Calculated properties

compound	space group	theory	static dielectric constant ε0
BiCaBaBr	R-3m	r2SCAN	10.6
LuMoN3	Ama2	PBEsol	25.5
CdCaPH	P63mc	PBEsol	15.1
BaSrZr2O6	R3	r2SCAN	14.2